{"formula": "bare W(110)", "case": "inhibitor layer of (dimethylamino)dimethyl(3,3,3-trifluoropropyl)silane (bound by SiMe2(C2H4CF3)(NMe2) → SiC6H13NF3* + CH3*), 1.48 nm² cell, 0.7 molecules per nm²", "xc": "r²SCAN+rVV10", "remark": "this form may be reached only by further steps", "vacuum level relative to the Fermi level, E_vac − E_F [eV]": 4.04}
{"formula": "bare TiN(100) slab", "case": "full inhibitor layer of acetone (bound by acetone → C3H5O* + ½ H2), surface cell area 1.78 nm², 3.4 molecules nm⁻²", "xc": "r²SCAN+rVV10", "vacuum level relative to the Fermi level, E_vac − E_F [eV]": 3.29}
{"formula": "bare Ru(10-10) surface", "case": "inhibitor layer of aniline (bound by aniline → C6H6N* + ½ H2), surface cell area 0.92 nm², 1.1 molecules nm⁻²", "xc": "r²SCAN+rVV10", "remark": "this form may be reached only by further steps", "vacuum level relative to the Fermi level, E_vac − E_F [eV]": 3.82}